First-principles data

According to r2SCAN, rock-salt titanium monocarbide in Fm-3m has a density of 4.91 g/cm³, an energy above competing phases of -47 meV/atom, a cohesive energy of 7.12 eV/atom and a states at Fermi level of 0.12 per eV per atom. Experiment gives it a density of 4.93 g/cm³ (face-centred cubic, 298 K) and a cohesive energy of 7.1 eV per atom (B1). According to r2SCAN, silver sulphide (Ag2S) in P43212 has a density of 6.74 g/cm³, an energy above competing phases of 30 meV/atom and a cohesive energy of 2.99 eV/atom. Measurements on Ag2S (P21/c) find a density of 7.326 g/cm³ (298 K) and a cohesive energy of 3.03 eV per atom (heats of formation). At the r2SCAN level, B23C18N23 in Cm shows a density of 2.18 g/cm³, an energy above competing phases of 27 meV/atom, a cohesive energy of 7.04 eV/atom and a states at Fermi level of 0.04 per eV per atom. At the PBEsol level, RbLi11TaSb3S16 in P-1 shows a density of 2.75 g/cm³. At the r2SCAN level, Cu2MgSiSe3S in Cm shows a density of 4.43 g/cm³, an energy above competing phases of 20 meV/atom and a cohesive energy of 3.78 eV/atom. At the r2SCAN+rVV10 level, ScZrAsP in P4/nmm shows a density of 5.22 g/cm³, an energy above competing phases of 22 meV/atom, a cohesive energy of 5.77 eV/atom and a states at Fermi level of 0.28 per eV per atom. At the r2SCAN level, BiHfTaO6 (bismuth hafnium tantalum oxide) in P312 shows a density of 8.93 g/cm³, an energy above competing phases of 71 meV/atom and a cohesive energy of 6.55 eV/atom. According to r2SCANh, La9Ta2PoO21 in C2/m has a density of 7.10 g/cm³ and an energy above competing phases of 13 meV/atom. According to r2SCAN+rVV10, WMo2Te6 in Cmcm has a density of 8.20 g/cm³, an energy above competing phases of 9 meV/atom and a cohesive energy of 4.17 eV/atom. According to r2SCAN, the Mg-Fe-Ir-Be compound MgFe2Ir4Be in I41/amd has a density of 14.50 g/cm³, an energy above competing phases of 22 meV/atom, a cohesive energy of 5.74 eV/atom and a states at Fermi level of 0.35 per eV per atom. According to r2SCAN+rVV10, Na4Li3Ba8AgTe8F8 in Pmm2 has a density of 5.04 g/cm³, an energy above competing phases of 29 meV/atom and a cohesive energy of 4.32 eV/atom. According to r2SCAN+U+rVV10, MnAlReO7 (manganese aluminum rhenium oxide) in P-3 has a density of 5.56 g/cm³ and an energy above competing phases of 19 meV/atom. According to r2SCAN, Sr3Ni2GeSi3O15 in Cc has a density of 4.70 g/cm³, a cohesive energy of 5.53 eV/atom and a states at Fermi level of 0.044 per eV per atom. According to r2SCAN+rVV10, K2VSbSe2S3 in Pnma has a density of 3.27 g/cm³, an energy above competing phases of 35 meV/atom and a cohesive energy of 3.67 eV/atom. According to r2SCAN, SrHfP2 (strontium hafnium phosphide) in R-3m has a density of 6.00 g/cm³, an energy above competing phases of -55 meV/atom, a cohesive energy of 5.16 eV/atom and a states at Fermi level of 0.09 per eV per atom. According to r2SCAN+rVV10, Zn2Ni(BF4)2F6 in R-3 has a density of 3.74 g/cm³, an energy above competing phases of 0 meV/atom and a cohesive energy of 4.34 eV/atom.